Al4Pt3IrSr2 (P-4m2, No. 115)
functional: PET-OMAD-S (machine-learned potential)
formation energy per atom: -0.9 eV/atom

ordered Cd2PdGa0.5Al0.5 (P-6m2, No. 187), (0001) biaxial strain, ε = -1.2%
functional: r2SCAN meta-GGA
calculated energy gap: 0.0 eV

AlIn3NSb3 (P3m1, No. 156), cell parameters taken from In3AlNAs3
functional: DFT (PBEsol)
DOS within ~0.2 eV of E_F: 0.182 states/eV per atom

CmCl3 (P63/m, No. 176), +2.4% shear deformation between [11-20] and [1-100]
functional: DFT (PBEsol)
remark: without LO-TO splitting
maximum zone-center phonon frequency (no LO-TO splitting): 261 cm^-1

Pb2SnZn3As3Sb3 (Cm, No. 8)
functional: PET-MAD-S 1.6 (machine-learned potential)
bulk modulus B: 46 GPa

CaAg2Se4 (I41/a)
functional: r2SCAN meta-GGA
formation energy per atom: -0.6 eV/atom

Mn2LaBaS5 (P4/mmm, No. 123)
functional: MACE-MPA-0 (machine-learned potential)
bulk modulus B: 57 GPa

ordered Ba0.5Ca0.5ZnSn (Imm2, No. 44)
functional: PET-MAD-S 1.6 (machine-learned potential)
cell volume per atom: 29 Å³/atom

Cr3FeCo4 (P2/m)
functional: PET-OMat-S (machine-learned potential)
formation energy per atom: 0.0 eV/atom

Cd5FeY (P4/mmm, No. 123), (110) biaxial strain, ε = -1.6%
functional: HSE12
remark: not the ground state
calculated energy gap: 0.0 eV

Ti2MgC (R-3m, No. 166), +5.4% shear deformation between [11-20] and [0001]
functional: DFT (PBEsol)
DOS within ~0.2 eV of E_F: 0.464 states/eV per atom
mean magnitude of the group velocity on the Fermi surface: 2.859 10⁵ m/s
strain energy: 2.685 meV atom⁻¹
stress in shear: 1.361 GPa

TlInCl6 (C2)
functional: mBEEF
remark: doubtful
directional harmonic mean hole mass ⟨1/m_h*⟩⁻¹: 2.580 m0

NiAs-type MgS (P63/mmc)
functional: HSE06 hybrid DFT
calculated min. direct gap: 4.690 eV
relative energy vs. the sphalerite-type polymorph: 5.56 meV atom⁻¹

Fe2RuV (P4/mmm, No. 123)
functional: PET-OMat-S (machine-learned potential)
bulk modulus B: 116 GPa

MgYPd (P-62m)
functional: DFT (PBEsol)
cell volume per atom: 21 Å³/atom

C8H12O4 (P-1, No. 2), at a pressure of 2 GPa
functional: PET-OMat-S+D3(BJ) (machine-learned potential)
minimum optical phonon frequency ω_min at the Γ point (imaginary modes negative): 105.0 cm^-1